With r2SCAN+U, we obtain for CePO4 (No. 63) a formation energy of -3.0 eV per atom. In the lab, CePO4 (monazite, P21/c) shows a formation enthalpy of -1978 kJ/mol, or -3.417 eV/atom (298 K).
Calculations on Ca4Pd3Ge (No. 31) with r²SCAN yield a formation energy of -0.7 eV per atom.
With r2SCAN+rVV10, we obtain for InAlTe3 (No. 9) a formation energy of -0.5 eV per atom.
Calculations on KFe4S5 (No. 12) with r²SCAN yield a formation energy of -0.8 eV per atom.